Simulation summary

PtSmGe (Cmcm, orthorhombic) by PET-OMat-S (machine-learned potential) → enthalpy of formation -1.05 eV atom⁻¹
Pt4FeZn3 (I4/mmm) by SevenNet-l3i5 (machine-learned potential) → enthalpy of formation -0.44 eV atom⁻¹
C14H26NiO6 (P-1) by hybrid DFT (HSE06) (remark: doubtful: it includes the strain energy of another functional's geometry) → enthalpy of formation -0.42 eV atom⁻¹
Ni₃ZnO₄ (Pm-3n, cubic) by DFT-PBEsol → enthalpy of formation -0.97 eV atom⁻¹
SnHfSeTe₃ (Pm, monoclinic) by rVV10 → enthalpy of formation -0.50 eV atom⁻¹
PtIr5Al6 (Cmmm) by MS0 (remark: doubtful: it includes the strain energy of another functional's geometry) → enthalpy of formation -1.01 eV atom⁻¹
MoV₅C₄ (P4/m, tetragonal) by hybrid DFT (HSE06) → enthalpy of formation -0.38 eV atom⁻¹
Hf4N3 (C2/m) by DFT (r2SCAN) (remark: doubtful: two programs disagree under PBEsol) → enthalpy of formation -1.65 eV atom⁻¹
SrRaSTe (Cm, monoclinic) by PET-MAD-S 1.6 (machine-learned potential) → enthalpy of formation -2.11 eV atom⁻¹
WLi6 (Fm-3m) by optB88-vdW (remark: doubtful: a missing or small moment may come from starting with too little spin, or none) → enthalpy of formation 0.71 eV atom⁻¹
HfInS2 (R-3m) by hybrid DFT (HSE06) (remark: doubtful: it includes the strain energy of another functional's geometry) → enthalpy of formation -1.24 eV atom⁻¹
NaCaAs (F-43m) by DFT (r2SCAN) → enthalpy of formation -1.05 eV atom⁻¹
B₅AlN₄As₂ (R3, rhombohedral) by DFT-PBEsol → enthalpy of formation -0.46 eV atom⁻¹
Hg3Zn2Te5 (R3m) by PET-MAD-S 1.6 (machine-learned potential) → enthalpy of formation -0.35 eV atom⁻¹
V₃WS₄Te₄ (P-6m2, hexagonal) by r2SCAN+rVV10 (remark: doubtful: it includes the strain energy of another functional's geometry) → enthalpy of formation -0.62 eV atom⁻¹
TlSrBa₂O (P4/mmm, tetragonal) by DFT (r2SCAN) → enthalpy of formation -1.39 eV atom⁻¹